Simulation summary

ωB97X-D3(BJ) run on TiBr2Cl2 + HCl → TiBrCl3 + HBr (gas-phase protonolysis) finished: length of the reacting Ti–Br bond in the first reactant = 2.30 Å, Mayer bond order of the first reactant's reacting titanium–bromine bond = 1.22, Ti Hirshfeld charge (first reactant) = 0.36 e, internuclear distance of the reacting H–Cl bond in the second reactant = 1.28 Å, Mayer bond order (MBO) of the reactive H–Cl bond in the second reactant = 0.99